First-principles data

formula & space group & case & theory & remark & result \\
\hline
CuSr2 & I4/mmm, #139 & - & SevenNet-l3i5 (machine-learned potential) & - & lowest zone-center optical phonon frequency (negative if imaginary) 54.70 cm-1 \\
SrSiTeO6 & P-6c2, #188 & on the lattice of BaSiTeO6 & r²SCAN+D3(BJ)-ATM & - & lowest zone-center optical phonon frequency (negative if imaginary) 48.66 cm-1; average high-frequency dielectric constant 3.069; n∞ (orientational average) 1.752; birefringence (ne − no) -0.127 \\
NiAs-type SnIr & P63/mmc, #194 & +1.5% biaxial strain in the (11-20) plane & MACE-MPA-0 (machine-learned potential) & - & lowest zone-center optical phonon frequency (negative if imaginary) 91.49 cm-1 \\
SnAg2MgSe4 & I-42m, #121 & +1% biaxial strain in the (100) plane & r²SCAN & - & lowest zone-center optical phonon frequency (negative if imaginary) 35.55 cm-1 \\
CrNb5 & P4/mmm, #123 & - & PET-OMat-S (machine-learned potential) & - & lowest zone-center optical phonon frequency (negative if imaginary) 25.75 cm-1 \\
ε-indium monoselenide & P-6m2, #187 & +2.4% uniaxial strain along [0001] & rVV10 & doubtful: differences from other cells or methods may come from unequal k-meshes, smearings or other settings & lowest zone-center optical phonon frequency (negative if imaginary) 15.44 cm-1 \\
K2InBiCl6 & R3 & - & r²SCAN & - & lowest zone-center optical phonon frequency (negative if imaginary) 47.54 cm-1; average high-frequency dielectric constant 3.390; n∞ (orientational average) 1.841 \\
Al2Ru & I4/mmm, #139 & +1.5% uniaxial strain along [001] & N12 & - & lowest zone-center optical phonon frequency (negative if imaginary) 233.3 cm-1 \\
TiAl3-type InPd3 & - & +1.5% uniaxial strain along [110] & PET-OMat-S (machine-learned potential) & - & lowest zone-center optical phonon frequency (negative if imaginary) 121.6 cm-1 \\
Kr (krypton) & P63/mmc, #194 & at 3 GPa & PET-OMat-S+D3(BJ) (machine-learned potential) & - & lowest zone-center optical phonon frequency (negative if imaginary) 39.26 cm-1 \\
Al2YSc2N5 & R3m, #160 & +1.5% biaxial strain in the (0001) plane & PET-OMat-S+D3(BJ) (machine-learned potential) & - & lowest zone-center optical phonon frequency (negative if imaginary) 110.9 cm-1 \\
CoNi3Ag2 & P2/m & on the lattice of CoNi3Cu2 & EAM (force field) & - & lowest zone-center optical phonon frequency (negative if imaginary) 79.62 cm-1 \\
Zn2CdSe2Te & Cmc21 & - & PBEsol & - & lowest zone-center optical phonon frequency (negative if imaginary) 38.73 cm-1 \\
TbSBr & P4/nmm, #129 & - & PBEsol+U & - & lowest zone-center optical phonon frequency (negative if imaginary) 13.67 cm-1 \\
Mg2CaH6 & P4/mmm, #123 & - & PET-OMAD-S (machine-learned potential) & - & lowest zone-center optical phonon frequency (negative if imaginary) 154.0 cm-1 \\
Al5AsSb4 & I-4, #82 & - & PBEsol & - & lowest zone-center optical phonon frequency (negative if imaginary) 78.91 cm-1; average high-frequency dielectric constant 11.65; direction-averaged lattice contribution to the thermal conductivity at 300 K 27.81 W/(m K); basal-plane (⊥ c) lattice thermal conductivity at T = 300 K 28.02 W/(m K); lattice thermal conductivity in the c direction at 300 K 27.41 W/(m K); directionally averaged lattice thermal conductivity at 300 K without isotope scattering 28.21 W/(m K) \\
Al4N3P & P-43m, #215 & at 8 GPa & PBEsol & - & lowest zone-center optical phonon frequency (negative if imaginary) 234.3 cm-1; direction-averaged lattice contribution to the thermal conductivity at 300 K 77.09 W/(m K); directionally averaged lattice thermal conductivity at 300 K without isotope scattering 77.11 W/(m K) \\
ilmenite-type zinc metatitanate & - & +1.2% biaxial strain in the (0001) plane & r²SCAN & - & lowest zone-center optical phonon frequency (negative if imaginary) 133.4 cm-1; average high-frequency dielectric constant 5.345; n∞ (orientational average) 2.312; birefringence (ne − no) -0.250 \\
Nb2S & P4/nmm & +1% uniaxial strain along [110] & rVV10 & - & lowest zone-center optical phonon frequency (negative if imaginary) 64.91 cm-1 \\
AlAgSiS4 & I-4, #82 & +0.5% biaxial strain in the (001) plane & PBEsol & - & lowest zone-center optical phonon frequency (negative if imaginary) 64.46 cm-1; average high-frequency dielectric constant 5.714; n∞ (orientational average) 2.390; birefringence (ne − no) -0.009 \\
SnAuAgIn & P42/mmc & - & SevenNet-0 (machine-learned potential) & doubtful: it relaxed to a cell whose proportions differ from the given one's by over 8% & lowest zone-center optical phonon frequency (negative if imaginary) -44.12 cm-1 \\
Ta2Si & I4/mcm & +1.2% uniaxial strain along [100] & HISS & - & lowest zone-center optical phonon frequency (negative if imaginary) 114.8 cm-1 \\
HfCo2Sc & Fm-3m, #225 & - & HSE06 & - & lowest zone-center optical phonon frequency (negative if imaginary) 169.8 cm-1 \\
Mg3Cd2S2Te3 & R3m, #160 & -1% biaxial strain in the (0001) plane & r²SCAN & - & lowest zone-center optical phonon frequency (negative if imaginary) 23.36 cm-1 \\
SnGe2S6 & C2/c, #15 & on the lattice of SnGe2Se6 & r²SCAN & - & lowest zone-center optical phonon frequency (negative if imaginary) 19.51 cm-1; average high-frequency dielectric constant 4.954; n∞ (orientational average) 2.226 \\
CaBa4Te5 & I4/mmm, #139 & +0.8% biaxial strain in the (110) plane & PBEsol & - & lowest zone-center optical phonon frequency (negative if imaginary) 25.32 cm-1 \\
TaLuP2 & P63/mmc, #194 & - & PBEsol & - & lowest zone-center optical phonon frequency (negative if imaginary) 73.64 cm-1 \\
Zn4CdSe4Te & R3m, #160 & - & CHGNet 0.3.0 (machine-learned potential) & - & lowest zone-center optical phonon frequency (negative if imaginary) 12.07 cm-1 \\
Y2Ni2Sn & Immm & - & r²SCAN & - & lowest zone-center optical phonon frequency (negative if imaginary) 106.8 cm-1; electron-phonon coupling constant λ 0.431; electron MFP at 300 K 4.465 nm \\
Ga5As4Sb & Imm2 & - & PET-OMAD-S (machine-learned potential) & - & lowest zone-center optical phonon frequency (negative if imaginary) 55.37 cm-1 \\
AlCoMn2 & P4mm, #99 & - & MACE-MPA-0 (machine-learned potential) & - & lowest zone-center optical phonon frequency (negative if imaginary) 158.4 cm-1 \\
InAg5 & R32, #155 & - & r²SCAN & - & lowest zone-center optical phonon frequency (negative if imaginary) 65.68 cm-1 \\